Calculated properties

| Formula | Symmetry | Theory | Remark | Enthalpy of mixing ΔH_mix from the R3 end members GeCr2VSe6 and GeCr2VS6 [meV atom⁻¹] |
|---|---|---|---|---|
| triclinic GeCr2VSe2S4 | P1, no. 1 | r2SCAN | doubtful: it includes the strain energy of another functional's geometry | 16.13 |
| GeCr2VSe4S2 | P1 | r2SCAN | doubtful: it includes the strain energy of another functional's geometry | 15.39 |